First-principles data

Formula & Space group & System & Method & Remark & Result \\
\hline
Bi$_{2}$La$_{4}$S$_{9}$ (001) & Pnma & S-terminated, with Bi beneath, from the bulk band edges & r²SCAN+rVV10 & - & ionisation energy 5.03 eV \\
hafnia (HfO$_{2}$) & P2$_{1}$/c & interstitial titanium diffusion, monoclinic, 4+ charge state & HSE & - & migration energy along [1 0 1] 2.32 eV \\
Hf$_{0.25}$Zr$_{0.75}$VSi & P4/nmm & random alloy & r²SCAN & - & ΔE$_{mix}$ 0.8 meV atom⁻¹; regular-solution interaction parameter 0.012 eV per shared site; net spin magnetic moment per atom 0.00 μB per atom; ρ 6.56 g/cm3; volume expansion relative to Vegard's rule 0.0 % \\
erbium phosphate (ErPO$_{4}$) & I4$_{1}$/amd & substitutional chlorine impurity at the oxygen site, at the chemical potential limit most favorable to the defect & r²SCAN with HSE06 band edges & - & formation energy for E$_{F}$ in the middle of the band gap 3.21 eV \\
MgSrSbF & P4/nmm & substitutional aluminum impurity at the magnesium site & r²SCAN with HSE06 band edges & - & (+1/0) donor level above the valence band 1.67 eV; (+1/0) donor level below the conduction band 0.02 eV \\
full-Heusler GaVRu$_{2}$ (111) & - & terminated by a half-occupied layer of Ru, with V beneath and, on the other side, terminated by a half-occupied layer of Ru, with Ga beneath & r²SCAN & - & surface energy averaged over both terminations 3.15 J/m²; isotropic part of the mean tensile surface stress 2.2 N/m \\
Cu$_{3}$Ba$_{2}$LiO$_{6}$ (001) & Fmmm & terminated by a half-occupied layer of Ba, with 2 O beneath, from the bulk band edges & HSE & - & CBM depth below vacuum 0.79 eV \\
zinc-blende beryllium sulfide & - & substitutional vanadium impurity at the beryllium site, at the chemical potential limit most favorable to the defect & r²SCAN with HSE06 band edges & - & defect formation energy of the +3 charge state for E$_{F}$ at the valence band edge 0.60 eV; defect formation energy of the +2 charge state for E$_{F}$ at the valence band edge -0.13 eV; defect formation energy of the +1 charge state for E$_{F}$ at the valence band edge -0.17 eV; defect formation energy of the 0 charge state for E$_{F}$ at the valence band edge 2.15 eV; defect formation energy of the -1 charge state for E$_{F}$ at the valence band edge 6.17 eV; defect formation energy of the -2 charge state for E$_{F}$ at the valence band edge 11.11 eV \\
Zr$_{2}$Te (100) & Pnma & Te-terminated, with Zr and Zr beneath & r²SCAN & - & vertical relaxation of surface tellurium (negative towards the centre of the slab) 0.04 Å \\
GaMg$_{2}$AgTe$_{4}$ (110) & I$\bar{4}$2m & Te-terminated, with 2 Mg beneath, from the bulk band edges & r²SCAN+rVV10 & - & ionisation energy 5.66 eV \\
4H-silicon carbide & - & substitutional nitrogen impurity at the carbon site next to a substitutional aluminum impurity at the silicon site & r²SCAN & - & binding energy (isolated defects minus complex) for (Al$_{\mathrm{Si}}$–N$_{\mathrm{C}}$)$^{0}$ formed from Al$_{\mathrm{Si}}^{-1}$ + N$_{\mathrm{C}}^{+1}$ 1.05 eV \\
Zn$_{2}$HgSe$_{3}$ & Cc & - & r²SCAN+rVV10 with HSE06 band edges & - & p-type pinning level above the valence band edge -0.29 eV; n-type doping limit below the CBM -0.10 eV \\
ordered Sc$_{0.5}$Al$_{0.5}$N & Pmc2$_{1}$ & aluminum-on-nitrogen antisite, site 2a: 0 0.18 0.56 & HSE & further charges may be stable & (+4/+3) transition level above the valence band 1.68 eV; (+4/+3) transition level below the conduction band 2.54 eV; (+3/+2) triple donor level above the valence band 2.36 eV; (+3/+2) triple donor level below the conduction band 1.87 eV; (+2/0) transition level above the valence band 2.96 eV; (+2/0) transition level below the conduction band 1.26 eV \\
barium yttrium tantalate (Ba$_{2}$YTaO$_{6}$) & Fm$\bar{3}$m & oxygen vacancy, at the chemical potential limit most favorable to the defect & r²SCAN with HSE06 band edges & further charges may be stable; The perfect crystal gains by a distortion that a defect or a carrier set off in another calculation, so it is probably unstable at 0 K, and these numbers are for the undistorted form & formation energy for E$_{F}$ in the middle of the band gap -1.21 eV \\
Rb2Bi2(SeO3)3F2 & Cm & O on F's site & r²SCAN with HSE06 band edges & further charges may be stable & (0/-1) acceptor level above the valence band 1.04 eV; (0/-1) acceptor level below the conduction band 3.49 eV \\
SrP$_{2}$ (11$\bar{1}$) & P2$_{1}$/c & P-terminated, with P and Sr beneath, from the bulk band edges & r²SCAN & - & CBM depth below vacuum 2.52 eV \\
Sr$_{2}$Sc$_{2}$B$_{4}$O$_{11}$ & P$\bar{1}$ & strontium vacancy, at the chemical potential limit most favorable to the defect & r²SCAN with HSE06 band edges & further charges may be stable & formation energy for E$_{F}$ in the middle of the band gap 0.42 eV \\
molybdenum(VI) dichloride dioxide (MoO$_{2}$Cl$_{2}$) & Pmm2 & - & r²SCAN+rVV10 & - & calculated E$_{g}$ (1L) 1.84 eV; calculated monolayer direct band gap 1.86 eV \\
BaNb$_{2}$O$_{11}$P$_{2}$ (01$\bar{1}$14) & R$\bar{3}$c & O-terminated, with a half-occupied layer of O and O beneath & r²SCAN & - & surface formation energy 0.76 J/m² \\
CuInSiTe4 & I-4 & (110) surface, ending in Te over Si, from the bulk band edges & r²SCAN+rVV10 & - & CBM depth below vacuum 4.03 eV \\
IrSb2 & P21/c & O on Sb's site, site 4e at 0.16 0.64 0.32 & r²SCAN with HSE06 band edges & - & (+1/-1) transition level above the valence band 0.30 eV; (+1/-1) transition level below the conduction band 0.46 eV \\
MgBeSn2P4 & I-4 & Al on Be's site & HSE & further charges may be stable & (+1/0) donor level above the valence band 1.85 eV; (+1/0) donor level below the conduction band 0.03 eV \\
Ga$_{5}$As$_{3}$S$_{3}$ & Pmm2 & interstitial sulfur & HSE & further charges may be stable & (0/-2) transition level above the valence band 1.66 eV; (0/-2) transition level below the conduction band 0.05 eV \\
ordered In$_{0.75}$Al$_{0.25}$P & P$\bar{4}$3m & interstitial phosphorus & r²SCAN with HSE06 band edges & - & (+3/+1) transition level above the valence band 0.08 eV; (+3/+1) transition level below the conduction band 1.92 eV; (+1/0) donor level above the valence band 1.09 eV; (+1/0) donor level below the conduction band 0.91 eV; (0/-1) acceptor level above the valence band 1.48 eV; (0/-1) acceptor level below the conduction band 0.52 eV \\